First-principles data

According to MACE-MPA-0+D3(BJ) (machine-learned potential), BiSb3Se4Te2 (Pm) (-3% equibiaxial strain in (001)) has a mean atomic volume of 27.8 A^3/atom.